{"formula": "trigonal SrGe2Se3", "sg": "P-3m1", "xc": "optB88-vdW", "electron effective mass m* [m_0]": 0.19}
{"formula": "tetragonal potassium silver bromide K3AgBr2", "sg": "I4/mmm", "xc": "MS0", "electron effective mass m* [m_0]": 0.53}
{"formula": "triclinic strontium zirconium lead oxide Sr4ZrPb3O12", "sg": "P-1", "xc": "r2SCAN meta-GGA", "electron effective mass m* [m_0]": 0.56}
{"formula": "tetragonal La2SrS2F4", "sg": "I4/mmm", "xc": "HISS+SOC", "electron effective mass m* [m_0]": 0.46}